At the HISS level, V2MoWO10 (space group P-4) (remark: not the ground state; doubtful: it includes the strain energy of another functional's geometry) shows a ΔH_mix relative to VMoO5 (P4/n) and VWO5 (P4/n) of 0.232 meV/atom.